Within PET-OMat-S (machine-learned potential), Ga4NPAs2 (space group Cm) is found to have an E_form of -0.25 eV atom⁻¹.
Ca2TiTaO6 (space group I4/m) was studied in GGA-PBE, where its E_form equals -3.05 eV atom⁻¹.
Within PBE+D3(BJ), As2Te2S (space group R3m) is found to have a theoretical E_gap of 0.27 eV.
Within DFT-LDA, Ga2InB3Sb6 (space group P3m1) is found to have a density of states within about 0.4 eV of the Fermi energy of 0.427 states/eV per atom.
Within MACE-MPA-0 (machine-learned potential), Ta2Nb3CN4 (space group P3m1) is found to have an incompressibility of 363 GPa.
In3Ga2N5 (space group C2/m) was studied in GGA-PBEsol (remark: doubtful: the gap is so narrow that the bands may be inverted), where its electron effective mass m* equals 0.22 mₑ.
Within PBE+D3(BJ), B1 GeC (remark: doubtful) is found to have a theoretical E_gap of 0.00 eV.
Within DFT-LDA, SiC (space group P63/mmc) (remark: doubtful: it includes the strain energy of another functional's geometry) is found to have an E − E(P3m1) of 789.0 meV atom⁻¹.